DFT results

Q: What does r2SCAN give for RuY5Ge2 in No. 62?
A: The occupation n_4p per Ge atom is 3.3 and the occupied Ge 4p band center relative to the Fermi level is -2.04 eV.

Task: estimate the r2SCAN result for Co2HfSi in Cmcm.
Answer: occupation n_3d per Co atom 7.8, mean energy of the filled cobalt 3d states measured from the valence band edge -2.45 eV, occupation n_5d per Hf atom 3.2, mean energy of the filled hafnium 5d states measured from the valence band edge -2.81 eV, occupation n_3p per Si atom 3.1 and mean energy of the filled silicon 3p states measured from the valence band edge -4.33 eV

Q: What does r2SCAN give for Rh5B2 in C2/c?
A: The occupation n_4d per Rh atom is 8.1, the occupied Rh 4d band center relative to the Fermi level is -3.00 eV, the occupation n_2p per B atom is 2.4 and the occupied B 2p band center relative to the Fermi level is -4.75 eV.

Task: estimate the r2SCAN result for Pb3AlZr5 in No. 193.
Answer: occupation n_4d per Zr atom 3.1, occupied Zr 4d band center relative to the Fermi level -1.59 eV, occupation n_3p per Al atom 2.2, occupied Al 3p band center relative to the Fermi level -2.50 eV, occupation n_6s per Pb atom 1.4 and occupied Pb 6s band center relative to the Fermi level -9.15 eV

Q: What does r2SCAN give for Co2NdAs2 in No. 139?
A: The occupation n_5d per Nd atom is 2.4, the occupied Nd 5d band center relative to the Fermi level is -3.02 eV, the occupation n_3d per Co atom is 8.0, the occupied Co 3d band center relative to the Fermi level is -2.04 eV, the occupation n_4s per As atom is 1.6 and the occupied As 4s band center relative to the Fermi level is -12.30 eV.

Task: estimate the r2SCAN result for Nb4InB2S in P-6m2.
Answer: occupation n_2p per B atom 2.4, occupied B 2p band center relative to the Fermi level -3.25 eV, occupation n_3p per S atom 4.4 and occupied S 3p band center relative to the Fermi level -5.87 eV

Q: What does r2SCAN give for beta-UO6S?
A: The occupation n_6d per U atom is 1.7, the mean energy of the filled uranium 6d states measured from the valence band edge is -3.76 eV, the occupation n_5f per U atom is 2.6, the mean energy of the filled uranium 5f states measured from the valence band edge is -1.82 eV, the occupation n_3p per S atom is 1.2 and the mean energy of the filled sulfur 3p states measured from the valence band edge is -6.17 eV.

Task: estimate the r2SCAN result for Ca2Ni4PtGe3 in P-4m2.
Answer: occupation n_3d per Ni atom 8.9, occupied Ni 3d band center relative to the Fermi level -1.98 eV, occupation n_5d per Pt atom 9.1, occupied Pt 5d band center relative to the Fermi level -3.53 eV, occupation n_4s per Ge atom 1.6 and occupied Ge 4s band center relative to the Fermi level -9.14 eV

Task: estimate the r2SCAN result for LuCd2 in P6/mmm.
Answer: occupation n_5d per Lu atom 2.7, occupied Lu 5d band center relative to the Fermi level -1.93 eV, occupation n_4f per Lu atom 14, occupied Lu 4f band center relative to the Fermi level -5.61 eV, occupation n_4d per Cd atom 9.9 and occupied Cd 4d band center relative to the Fermi level -9.13 eV

Task: estimate the r2SCAN result for Eu2Zn(BO3)2 in C2/m.
Answer: occupation n_5d per Eu atom 0.8, mean energy of the filled europium 5d states measured from the valence band edge -7.06 eV, occupation n_4f per Eu atom 7.0, mean energy of the filled europium 4f states measured from the valence band edge -0.22 eV, occupation n_3d per Zn atom 9.9 and mean energy of the filled zinc 3d states measured from the valence band edge -8.48 eV

Task: estimate the r2SCAN+U result for V2MnBaO8 in No. 147.
Answer: occupation n_2p per O atom 4.9 and mean energy of the filled oxygen 2p states measured from the valence band edge -1.94 eV

Task: estimate the r2SCAN+rVV10 result for monoclinic CsSnCl3 in P21/c.
Answer: occupation n_5p per Cs atom 6.0, mean energy of the filled cesium 5p states measured from the valence band edge -6.95 eV, occupation n_5s per Sn atom 1.8, mean energy of the filled tin 5s states measured from the valence band edge -4.45 eV, occupation n_5p per Sn atom 1.5 and occupation n_3p per Cl atom 5.5

Task: estimate the r2SCAN result for Ga2Cu9Ge in No. 123.
Answer: occupation n_4s per Ge atom 1.6, occupied Ge 4s band center relative to the Fermi level -9.16 eV, occupation n_4p per Ge atom 3.4 and occupied Ge 4p band center relative to the Fermi level -4.29 eV

Q: What does r2SCAN give for Nb2CoIrGe2 in Pm?
A: The occupation n_4s per Ge atom is 1.3, the mean energy of the filled germanium 4s states measured from the valence band edge is -8.95 eV, the occupation n_4p per Ge atom is 3.0 and the mean energy of the filled germanium 4p states measured from the valence band edge is -3.01 eV.

Q: What does r2SCAN+rVV10 give for Tl3InBr4 in I4/mmm?
A: The occupation n_4p per Br atom is 5.4 and the mean energy of the filled bromine 4p states measured from the valence band edge is -2.84 eV.

Q: What does r2SCAN give for Rb2U3O20I4 in No. 2?
A: The occupation n_5p per I atom is 2.2, the mean energy of the filled iodine 5p states measured from the valence band edge is -5.32 eV, the occupation n_2p per O atom is 4.7 and the mean energy of the filled oxygen 2p states measured from the valence band edge is -2.43 eV.

Q: What does r2SCAN give for Nb2V3Ga in P63/mmc?
A: The occupation n_4d per Nb atom is 4.3, the occupied Nb 4d band center relative to the Fermi level is -1.69 eV, the occupation n_3d per V atom is 4.0, the occupied V 3d band center relative to the Fermi level is -1.44 eV, the occupation n_4s per Ga atom is 1.1 and the occupied Ga 4s band center relative to the Fermi level is -7.28 eV.

Q: What does r2SCAN+U give for PuBiNa2O6 in No. 146?
A: The occupation n_5f per Pu atom is 4.7, the mean energy of the filled plutonium 5f states measured from the valence band edge is -2.61 eV, the occupation n_2p per O atom is 4.7 and the mean energy of the filled oxygen 2p states measured from the valence band edge is -2.79 eV.

Task: estimate the r2SCAN+rVV10 result for SbCl3F2 in No. 79.
Answer: occupation n_5s per Sb atom 1.0, mean energy of the filled antimony 5s states measured from the valence band edge -9.74 eV, occupation n_5p per Sb atom 1.2, mean energy of the filled antimony 5p states measured from the valence band edge -4.27 eV, occupation n_3p per Cl atom 5.3 and mean energy of the filled chlorine 3p states measured from the valence band edge -1.17 eV

Task: estimate the r2SCAN+rVV10 result for C11H13ClN2O5S in No. 2.
Answer: occupation n_2p per N atom 2.6, mean energy of the filled nitrogen 2p states measured from the valence band edge -5.53 eV, occupation n_3p per S atom 1.5, mean energy of the filled sulfur 3p states measured from the valence band edge -6.99 eV, occupation n_3p per Cl atom 5.1 and mean energy of the filled chlorine 3p states measured from the valence band edge -2.23 eV

Q: What does r2SCAN give for AlCu6Y2 in No. 164?
A: The occupation n_4d per Y atom is 2.3, the occupied Y 4d band center relative to the Fermi level is -2.46 eV, the occupation n_3d per Cu atom is 9.7, the occupied Cu 3d band center relative to the Fermi level is -3.17 eV, the occupation n_3p per Al atom is 2.8 and the occupied Al 3p band center relative to the Fermi level is -2.69 eV.

Q: What does r2SCAN give for Fe2Mn5Cr in No. 139?
A: The occupation n_3d per Cr atom is 5.0, the occupied Cr 3d band center relative to the Fermi level is -2.79 eV, the occupation n_3d per Mn atom is 5.7, the occupied Mn 3d band center relative to the Fermi level is -3.02 eV, the occupation n_3d per Fe atom is 6.8 and the occupied Fe 3d band center relative to the Fermi level is -2.33 eV.

Q: What does r2SCAN give for Hf2NbFe8Al in R3m?
A: The occupation n_3p per Al atom is 2.6 and the occupied Al 3p band center relative to the Fermi level is -3.43 eV.

Q: What does r2SCAN give for La2Ni4PdGa3 in P-4m2?
A: The occupation n_5d per La atom is 2.2, the occupied La 5d band center relative to the Fermi level is -2.61 eV, the occupation n_4f per La atom is 0.2, the occupied La 4f band center relative to the Fermi level is -1.73 eV, the occupation n_3d per Ni atom is 8.9 and the occupied Ni 3d band center relative to the Fermi level is -1.83 eV.